First-principles data

| crystal | space group | case | method | remark | result |
|---|---|---|---|---|---|
| ordered Hf0.5Zr0.5O2 | #7 | Si–Si defect pair (Si_Hf–Si_Hf), polar o-phase, (001) planes stacked Hf/Zr/Hf/Zr, q = -1, spin state S = 1/2, local symmetry ~C1 | r2SCAN on HSE06 geometries | this charge is never the stable one | sum of Hf atomic spin populations 0.13 electrons; sum of O atomic spin populations 0.27 electrons; sum of Si atomic spin populations 0.00 electrons; sum of Zr atomic spin populations 0.60 electrons |
| zircon-type hafnium silicate | - | vacancy–Ti defect pair (v_O–Ti_Hf), charge state +1, total spin 1/2, point group approx. Cs | DD-PBE0 on HSE06 geometries | - | sum of Hf atomic spin populations 0.01 electrons; sum of O atomic spin populations 0.07 electrons; sum of Si atomic spin populations 0.00 electrons; sum of Ti atomic spin populations 0.92 electrons |